DFT results

Crystal	Space group	Method	G_VRH [GPa]	E_VRH [GPa]	Elastic tensor component C11 [GPa]	Elastic tensor component C12 [GPa]	Elastic tensor component C13 [GPa]	Elastic tensor component C33 [GPa]
chalcopyrite AgAlTe2	-	r²SCAN	17.79	47.43	63.60	38.60	40.56	60.19
HfAlC2	P4/mmm	PET-MAD-S 1.6 (machine-learned potential)	139.4	350.2	408.2	188.1	132.2	435.5